compound & case & functional & remark & ¹⁷O isotropic hyperfine coupling constant [MHz] & ¹⁷O hyperfine principal value (smallest in magnitude) [MHz] & ¹⁷O hyperfine coupling A$_{yy}$ (intermediate-magnitude principal value) [MHz] & principal value of A(¹⁷O) with the largest magnitude [MHz] \\
\hline
amorphous In-Zn oxide (In:Zn = 2:1) & O atom (neighbours Zn at 1.92 Å (which has 3 O), In at 2.14 Å (6 O), In at 2.16 Å (4 O), Zn at 2.16 Å (4 O); 2.55 Å from the defect) at an O vacancy with one H 2.6 Å away (charge 0; as H on metal; the missing O was bonded to 3 In and 1 Zn; the metals nearest to the vacant site are In at 1.8 Å, Zn at 1.9 Å, In at 2.2 Å, In at 2.7 Å and In at 3.4 Å) & LAK on r2SCAN geometries & not checked against measurements; a learned potential made the glass; the structure isn't a minimum in HSE06; it may ionize in a larger cell; this form is never the stable one in HSE06 & -41.7 & -32.4 & -32.9 & -59.9 \\
amorphous In-Ga-Zn-O (In:Ga:Zn = 1:3:6) & O atom (neighbours Ga at 1.95 Å (which has 4 O), Zn at 2.02 Å (5 O), Zn at 2.11 Å (4 O), Zn at 2.24 Å (4 O); 1.94 Å from the defect) at an O vacancy holding one H (charge 0; as H on metal; the missing O was bonded to 1 Ga and 3 Zn; nearest metals Zn at 1.5 Å, Ga at 2.0 Å, Zn at 2.5 Å, Ga at 3.1 Å and Zn at 3.1 Å) & r2SCAN & not checked against measurements; a learned potential made the glass; this form is never the stable one in HSE06 & -71.0 & -47.0 & -48.0 & -119 \\
amorphous In-Ga-O with In:Ga = 1:5 & O atom (neighbours Ga at 1.85 Å (which has 4 O), Ga at 1.95 Å (5 O), In at 2.13 Å (3 O); 2.87 Å from the defect) at an O vacancy (charge +1; the missing O was bonded to 1 In and 2 Ga; nearest metals In at 2.1 Å, Ga at 2.2 Å, Ga at 2.4 Å, Ga at 2.8 Å and Ga at 2.8 Å) & HSE06 on r2SCAN geometries & not checked against measurements; a learned potential made the glass; this form is never the stable one in HSE06 & -120 & -106 & -106 & -147 \\
low-density non-crystalline InGaZnO$_{4}$ (mass density 5.24 g/cm³) & O atom (neighbours Ga at 1.88 Å (which has 4 O), Ga at 1.96 Å (3 O), Zn at 2.02 Å (4 O), Zn at 2.20 Å (4 O); 3.05 Å from the defect) at an O vacancy holding one H (charge 0; as H on metal; the missing O was bonded to 2 Ga and 1 Zn; nearest metals Zn at 1.6 Å, Ga at 1.9 Å, Ga at 2.7 Å, Zn at 2.8 Å and Zn at 3.6 Å) & LAK on r2SCAN geometries & not checked against measurements; a learned potential made the glass; this form is never the stable one in HSE06 & -68.5 & -58.8 & -58.9 & -87.9 \\